Crystal, Space group, Theory, Bulk modulus K [GPa]
Tl2InGaTe4, "P42/mcm, No. 132", r²SCAN+rVV10, 28